formula, symmetry, method, remark, result
delafossite PtCoO2 (11-20) on trirutile ZnSb2O6 (100), -, r²SCAN+rVV10, -, shortest distance across the interface 1.78 Å; interface dipole -2.13 eV
cubic ScAl3 (100) on monoclinic HfO2 (111), -, r²SCAN+rVV10, -, shortest distance across the interface 1.97 Å; interface dipole -0.00708 eV
olivine-type BeAl2O4 (101)/cubic Si (100) heterostructure, -, r²SCAN+rVV10 with HSE06 band edges, -, valence band offset E_v(BeAl2O4) − E_v(Si) -4.23 eV; conduction band offset E_c(BeAl2O4) − E_c(Si) 3.06 eV
hexagonal Dy (10-11) on cubic CaF2 (111), -, r²SCAN+rVV10, -, shortest distance across the interface 2.30 Å; interface dipole 1.27 eV
Ni3ZnAl6, P-3m1, r2SCAN, -, mass of Al taken up in step 1 relative to initial sample mass 20.1 %
Ir(001) on ZnGa2O4(001) (spinel structure), -, r²SCAN+rVV10, this method failed a lab check: a work of adhesion's change between two substrates, work of separation (WoS) 1.56 J m-2; adhesion work (no more than twice the surface energy of the metal) 1.56 J m-2; Young–Dupré contact angle 124 deg
cubic NaBr (100)/α-Nd2S3 (101) heterostructure, -, r²SCAN+rVV10 with HSE06 band edges, 4f levels left out, valence band offset E_v(NaBr) − E_v(Nd2S3) -2.14 eV; conduction band offset E_c(NaBr) − E_c(Nd2S3) 1.77 eV
"interface of In0.4375Ga0.5625As0.375Sb0.625 with In0.0625Al0.9375As0.9375Sb0.0625, (001) orientation, at the in-plane lattice constant of In0.625Al0.375As", -, HSE06+SOC, -, conduction band offset E_c(In0.0625Al0.9375As0.9375Sb0.0625) − E_c(In0.4375Ga0.5625As0.375Sb0.625) 0.289 eV; valence band offset E_v(In0.4375Ga0.5625As0.375Sb0.625) − E_v(In0.0625Al0.9375As0.9375Sb0.0625) 0.923 eV; theoretical band gap E_g of In0.4375Ga0.5625As0.375Sb0.625 0.328 eV; theoretical band gap E_g of In0.0625Al0.9375As0.9375Sb0.0625 1.54 eV
RbBeNbO4, P31c, G0W0@r²SCAN (with r²SCAN's spin-orbit coupling added), -, "theoretical direct bandgap E_g,dir (G0W0 with SOC) 6.91 eV; theoretical difference between the direct and fundamental band gaps (G0W0+SOC) 0.00 eV"
"interface of In0.5Ga0.5As with In0.0625Al0.5Ga0.4375As, (001) orientation, at the in-plane lattice constant of AlAs", -, HSE06+SOC, -, conduction band offset E_c(In0.0625Al0.5Ga0.4375As) − E_c(In0.5Ga0.5As) 0.705 eV; valence band offset E_v(In0.5Ga0.5As) − E_v(In0.0625Al0.5Ga0.4375As) 0.429 eV; theoretical band gap E_g of In0.5Ga0.5As 0.767 eV; theoretical band gap E_g of In0.0625Al0.5Ga0.4375As 1.90 eV
NaTh2B3N6, C2/c, PBEsol, -, volume 12.0 Å3/atom
TiNb3V8B8C4, Cmmm, r2SCAN, -, shear modulus G 192 GPa; E 470 GPa
cubic SrMnO3 (100)/cubic MnS (100) heterostructure, -, r²SCAN+rVV10 with HSE06 band edges, -, valence band offset E_v(SrMnO3) − E_v(MnS) -1.38 eV; conduction band offset E_c(SrMnO3) − E_c(MnS) -2.25 eV
cubic ScN (100) on cubic InAs (100), -, r²SCAN+rVV10, -, work of interfacial separation 0.886 J m-2; shortest distance across the interface 2.26 Å; interface dipole -1.05 eV
trigonal CaI2 (0001)/orthorhombic MgB4 (100) heterostructure, -, r²SCAN+rVV10 with HSE06 band edges, -, valence band offset E_v(CaI2) − E_v(MgB4) -4.11 eV; conduction band offset E_c(CaI2) − E_c(MgB4) -0.507 eV
monoclinic Pd5B2 (201) on rhombohedral B (10-11), -, r²SCAN+rVV10, -, shortest distance across the interface 1.75 Å